Calculated properties

With r²SCAN+SOC, we obtain for Au2CuIn in Fm-3m (remark: doubtful: it includes the strain energy of another functional's geometry) an energy relative to the Pmmn structure of 25.08 meV/atom.